DFT results

Within HSE06 + spin-orbit coupling, the S dopant occupying Si site 2 in plane 2 of an amorphous Ti₀.₅₀Si₀.₅₀ contact to Si (1 Ti and 4 Si nearest neighbors, sample 26) is found to have a segregation energy from the bulk of -1.73 eV and a shift of the electron barrier of -0.132 eV.
Within PET-MAD (a learned potential, unrelaxed), the Ga dopant in a void of the amorphous Ti₀.₅₀(Si,Ge)0.50 contact layer on Si₀.₅Ge₀.₅ (wide sample 4, site 1, coordinated by 4 Ti, 2 Ge and 2 Si) is found to have a segregation energy from the bulk of 1.45 eV.
the C-doped Cu Σ13(134) GB (C_i at site 2 + C_Cu at the tight site) was studied in PET-MAD (a learned potential), where its segregation energy per defect equals -0.351 eV, its boundary energy equals 0.567 J/m² and its excess volume equals 0.507 Å.
Within PET-MAD (a learned potential, unrelaxed), the B dopant occupying Si site 1 in plane 1 of an amorphous Ti₀.₅₀Si₀.₅₀ contact to Si (3 Ti and 3 Si nearest neighbors, sample 7) is found to have a segregation energy from the bulk of -0.224 eV.
Within PET-MAD (a learned potential), Si(111)/SiO₂ interface model D with As diffusing along NH-Si(IV)-O around site 18 (one O replaced by NH, Si-O-Si angles 138° and 131°) is found to have a formation energy relative to the atom in crystalline Si of 3.88 eV and an energy change in the hop of 1.36 eV.
the P-on-Si substitution with 6 Ti and 1 Si neighbours in the film of the a-Ti₀.₅₀Si₀.₅₀-on-Si contact (site 13, sample 8) was studied in r2SCAN (VASP, relaxed), where its segregation energy from the bulk equals -1.37 eV, its shift of the electron barrier equals -0.0131 eV and its volume added by the dopant equals -0.567 Å³.
Within the mean of r2SCAN and BEEF-vdW, atomic oxygen on the Re monolayer supported on Ru(0001) at a strain of -2% is found to have a O adsorption energy at 1/4 ML of -3.17 eV, a O adsorption energy from 1/4 to 1/2 ML of -3.09 eV, a change in work function at 1/4 ML of 0.01 eV, a upright O vibration at 1/4 ML of 563 cm⁻¹ and an energy of swapping the top two layers under oxygen of 0.13 eV/atom.
Within r2SCAN (VASP), O₂/W(110) (θ_O = 3/4 ML) is found to have a O2 dissociation barrier of 0.00 eV, a O2 dissociative adsorption energy of -7.52 eV and a work function before O2 arrives of 5.88 eV.
Within LDA (CP2K, on a learned potential's structure), a (11-24) GB in Ru (model 2) is found to have a specific resistance of 0.6704 fΩ m².
Within r2SCAN (CP2K, on a learned potential's structure), the Ru (10-12) grain boundary with O at interstitial site 1 is found to have a specific resistance of 0.724 fΩ m².
oxygen on Be_ML/Ir(111) was studied in PET-MAD (a learned potential), where its O adsorption energy at 1/4 ML equals -6.35 eV, its O adsorption energy from 1/4 to 1/2 ML equals -6.00 eV, its O adsorption energy from 1/2 to 1 ML equals -6.11 eV and its upright O vibration at 1/4 ML equals 501 cm⁻¹.
Within PET-MAD (a learned potential), a Σ17(410) grain boundary in Ir, second form, with Cl in hole 1 and S for its roomy atom is found to have a segregation energy per defect of -2.75 eV and an excess volume of 1.56 Å.